Computed values

Calculations on the barium strontium zinc oxide Ba2SrZn3O6 (space group C2) with rigid-ion Morse (force field) yield a V/N of 16.4 Å³ per atom.
Calculations on the Sc-Ir-Co-Ga compound ScIrCoGa (space group F-43m) with r²SCAN+rVV10 yield a DOS within ~0.4 eV of EF of 0.311 states/eV per atom.